Computed values

| compound | space group | system | functional | remark | result |
|---|---|---|---|---|---|
| amorphous In2O3 (a-In2O3) | - | In atom (bonded to 6 O at 2.06 to 2.37 Å), defect-free, quenched sample 2 | HSE06 on r2SCAN geometries | such values missed their lab check, which had only other elements; a learned potential made the glass | QCC C_Q for In-115 212 MHz |
| HfCp2Me2 adsorbed on bare θ-TaN(0001), ending in Ta | - | coverage 1.12 per nm², reacted: split into HfC11H13 (on Ta) and CH3 (on Ta), 2 Hf-C bonds opened and 1 Hf-H bond formed | r2SCAN+rVV10 | this method missed its lab check; the surface is metastable, as it has a lower form; other products may be lower | reactive adsorption energy from the gas (negative if exothermic) -5.06 eV |
| wurtzite Al0.67Sc0.33N (0001) film sandwiched between short-circuited SrO-terminated SrNbO3(001) electrodes | - | 8 cation planes thick, ordered alloy with zigzag chains of the rarer cation, cubic perovskite SrNbO3 strained to fit the film, abrupt single-domain model, at the interface that the polarization points away from | r2SCAN+rVV10 | not checked against measurements; an electrode reconstructed | interfacial N–Sr contact density (N in the film, Sr in the electrode) 14.5 per nm²; d_min(N_film–Sr_electrode) 2.55 Å; interatomic distance averaged over N(film)···Sr(electrode) contacts 2.80 Å; interfacial Sc–O contact density (Sc in the film, O in the electrode) 1.2 per nm²; d_min(Sc_film–O_electrode) 2.81 Å; interatomic distance averaged over Sc(film)···O(electrode) contacts 2.81 Å |
| Mo on Ru's site in amorphous Ru50Ti50 | - | mean over sites | RPBE on r2SCAN geometries | not checked against measurements; a learned potential made the glass | ΔE_sub, reference: bulk Mo, bulk Ru 0.82 eV |
| 3C-SiC | #216 | - | DFT (PBEsol) | - | carbon–silicon distance for the 4 closest silicon neighbors 1.89 Å; C–Si bond-stretching force constant (4 nearest Si neighbours) 10.1 eV/Å² |
| m-HfO2 | - | substitutional cobalt impurity at the hafnium site, net spin 3 μB at charge +2 and 2 μB at charge +1, in a metastable form at charge +1 | DD-r2SCAN | the same atoms are lower as another defect; the spin is unsure; the host also self-traps holes; such values missed their lab check | vertical optical ionization energy, hole to the valence band, initial charge state +2 1.94 eV |
| SiI4/NiSi(010), clean surface, Pnma setting (b shortest) | - | coverage 0.89 per nm², intact | r2SCAN+rVV10 | partly dissociated, with a bond stretched by over 18%; the thin slab distorts; the surface is metastable, as it has a lower form; at best metastable, as a reacted form is lower in r2SCAN+rVV10 | minimum I-Ni distance between adsorbate I and surface Ni 2.58 Å; minimum I-Si distance between adsorbate I and surface Si 2.72 Å; minimum Si_ads–Si_surf bond length 2.43 Å; largest change in I–Si bond distance upon adsorption 0.445 Å |
| the reaction CH2CHCC* → CHCHCC* + H* on Mo(111) | - | - | harmonic transition-state theory on rev-vdW-DF2 | this method missed its lab check on barriers | log10 of the rate constant of the forward reaction in s⁻¹ at 200 °C 7.4; log10 of the rate constant of the forward reaction in s⁻¹ at 300 °C 8.3; log10 of the rate constant of the forward reaction in s⁻¹ at 400 °C 9.0; log10 of the reverse reaction rate per site in s⁻¹ at unit coverages and 300 °C 5.0 |
| Si-terminated bare CoSi2(111) surface (outermost trilayer Si-Co-Si) | - | surface Si atom (bonded to H, 3 Co and 3 Si, and to Si of the adsorbate; 0.1 Å below the adsorbate-free surface's top heavy atom) beside reacted SiH3Cl (split into SiH3 (on Co and Si) and Cl (on Co and Si)), coverage 0.91 per nm² | r2SCAN ΔSCF on r2SCAN+rVV10 geometries | its lab check passed, but had no case like this; other products may be lower | silicon 2p3/2 electron binding energy below the Fermi level after calibration against a single experimental peak 99.45 eV; ΔEB(Si 2p3/2) relative to the substrate line 0.06 eV; ΔBE_initial(Si 2p3/2) vs. substrate peak 0.03 eV; final-state component of the Si 2p3/2 CLS (referenced to the substrate line) 0.03 eV |
| Hg2AsF6 | #12 | r2SCAN structure, axes a < c < b | r2SCAN + Boltzmann transport with a constant relaxation time | this method missed its lab check on Hall coefficients for a constant mean free path; without dispersion, so weakly bound layers or chains may lie too far apart; so anisotropic that a polycrystal's value can lie far from the mean; numerically unsure, as it hardly conducts in one direction | orientationally averaged weak-field ordinary Hall coefficient at 295 K 9.94 ×10⁻¹⁰ m³/C |
| BP | F-43m | Ge on P's site at the coherent twin boundary on (111), a rotation twin, charge -1, relative to its site in the bulk on the polar fault's lower-energy side | PBEsol on rescaled r2SCAN geometries (VASP) | not checked against measurements; uncertain by about 0.005 eV from the potential step across the fault | E_site at d = 1.0 Å from the fault center (cation-face side, hexagonal layer) -0.088 eV; E_site (cubic stacking, 1.6 Å from the fault midplane toward the anion face) 0.016 eV |
| pristine Co(0001) | - | reaction BuPO3H2 → O2P(OH)Bu* + H* (by O-H scission; BuPO3H2 = butylphosphonic acid), 1.47 nm² cell, gas at 10 Pa | transition-state theory on r2SCAN+rVV10 | this method missed its lab check on sticking probabilities | Arrhenius activation energy of the surface reaction starting from the adsorbed state at 250 °C 0.19 eV; log10 of the pre-exponential factor for the reaction from the adsorbed state in s⁻¹ at 250 °C 13.2; log10 of the rate constant from the adsorbed state in s⁻¹ at 250 °C 11.4; log kb (base 10, backward reaction, s⁻¹) at 250 °C 3.5; lg of the reactive collision probability at the surface at 250 °C 0.0 |
| hydroxylated wurtzite ZnO(0001) (5.6 bridging OH/nm²) | - | surface Zn atom (bonded to 3 O, and to Br of the adsorbate; 1.4 Å below the adsorbate-free surface's top heavy atom; one of 2 alike) beside reacted HBr (split into Br (on Zn) and H (on O)), coverage 0.92 per nm² | HSE06 ΔSCF on r2SCAN+rVV10 geometries | its lab check passed, but had no case like this; the slab has an unscreened polarization field; the slab's own field lowers the top's lines by roughly 0.2 eV against the substrate's; other products may be lower | ΔEB(Zn 2p3/2) relative to the substrate line 0.56 eV |
| SiF3N(CH3)2 adsorbed on Si-terminated MnP-type RhSi(011) (axes b < a < c) | - | - | optB88-vdW//rev-vdW-DF2 | the same calculation in rev-vdW-DF2 missed its lab check | energy of adsorption (negative = exothermic) -0.96 eV; E_form relative to CH4, NH3, SiH4, HF and H2 gases -3.74 eV |
| tetragonal (P42/nmc) HfO2 with Al on 3.12% of the cation sites and Nb on 3.12% of the cation sites | - | stress-free, one quasi-random Hf30AlNbO64 cell | DFT (PBEsol) | not checked against measurements; the tetragonal cell has distorted in this method | shortest edge length of the pseudo-cubic unit cell 5.044 Å; intermediate axis length of the pseudocubic unit cell 5.074 Å; longest edge of the pseudocubic cell 5.208 Å |
| monoclinic TaS3 | P21/m | r2SCAN structure, axes b < a < c | PBEsol + Boltzmann transport with a constant relaxation time | the same calculation in r2SCAN missed its lab check on Hall coefficients for a constant mean free path; without dispersion, so weakly bound layers or chains may lie too far apart; a component's sign depends on the scattering that is assumed; so anisotropic that a polycrystal's value can lie far from the mean; numerically unsure, as it hardly conducts in one direction | orientationally averaged weak-field ordinary Hall coefficient at 295 K -23.4 ×10⁻¹⁰ m³/C |